* gas-phase reaction WF6 + cyclo[OSiH2OSiH2OSiH2OSiH2] → W(OSiH2OSiH2OSiH2OSiH2F)F5, second reactant: a molecular model of a siloxane ring of four Si; surface modeled: silica: r²SCAN-D4//ωB97X-D3(BJ) (remark: not checked against measurements) reaction enthalpy at 298 K -54.0 kJ/mol
* the gas-phase insertion In(CH3)3 + SiH2 → In(SiH2CH3)(CH3)2: PW6B95-D3(BJ)//ωB97X-D3(BJ) reaction enthalpy at 298 K -272.4 kJ/mol
* gas-phase conversion of HfCl4 to Hf(SiH3)Cl3 via silylation by SiH4 with release of HCl: ωB97M-V//ωB97X-D3(BJ) (remark: not checked against measurements) reaction enthalpy at 298 K 201.7 kJ/mol, Gibbs energy of reaction at 100 °C and 1 bar 193.4 kJ/mol, Gibbs energy of reaction at 200 °C and 1 bar 191.5 kJ/mol, Gibbs energy of reaction at 300 °C and 1 bar 189.4 kJ/mol, Gibbs energy of reaction at 400 °C and 1 bar 187.3 kJ/mol
* gas-phase oxidative addition Ir(C2H4)(acac) + H2 → IrH2(C2H4)(acac), acac: acetylacetonate: r²SCAN-D4//ωB97X-D3(BJ) (remark: the same calculation in ωB97M-V missed its lab check on transition metals' reaction enthalpies) reaction enthalpy at 298 K -185.0 kJ/mol
* gas-phase reaction AlBr3 → AlBr2 + Br: PBE0-D3(BJ) (remark: not checked against measurements) reaction enthalpy at 298 K 395.4 kJ/mol, reaction entropy at 298 K and 1 bar 142 J/(mol K)
* the gas-phase reaction AlH2(NH2) → AlH + NH3: r²SCAN-D4//PBE0-D3(BJ) (remark: not checked against measurements) reaction enthalpy at 298 K 235.3 kJ/mol
* the gas-phase reaction MoOBr → MoBr + O: RPBE//PBE0-D3(BJ) (remark: not checked against measurements) reaction enthalpy at 298 K 627.8 kJ/mol
* gas-phase reaction Al(CH3CH(CH3)O)(CH3)2 + Si(OH)2(OSiH3)2 → Al(OSi(OH)(OSiH3)2)(CH3CH(CH3)O)(CH3) + CH4, second reactant: a molecular model of a geminal silanol; surface modeled: silica: ωB97M-V//ωB97X-D3(BJ) (remark: not checked against measurements; the new group bends back onto the metal, which a surface may not allow) reaction enthalpy at 298 K -178.8 kJ/mol, Gibbs energy of reaction at 100 °C and 1 bar -137.4 kJ/mol, Gibbs energy of reaction at 200 °C and 1 bar -127.0 kJ/mol, Gibbs energy of reaction at 300 °C and 1 bar -116.7 kJ/mol, Gibbs energy of reaction at 400 °C and 1 bar -106.3 kJ/mol